PtO2 (Cmce)
functional: r²SCAN+rVV10
effective mass of electrons along the crystallographic a axis: 0.77 mₑ
m_e* along b: 1.1 mₑ
electron mass parallel to the c-axis: 1.3 mₑ

LiAsTeO₆ (P3̄1c, No. 163)
functional: r²SCAN
electron mass m* in the basal (ab) plane: 0.42 mₑ
electron mass parallel to the c-axis: 0.77 mₑ

Na₃MnRh₂S₆ (C2/m, No. 12)
functional: r²SCAN
m_e* along b: 3.0 mₑ
effective mass of electrons along the crystallographic a axis: 9.1 mₑ

CsAlP₂Se₇ (C2, No. 5)
functional: r²SCAN+rVV10
m_e* at 15° from the (100) plane normal: 0.30 mₑ
m_e* along b: 0.84 mₑ
m_e* (15° from [001]): 3.3 mₑ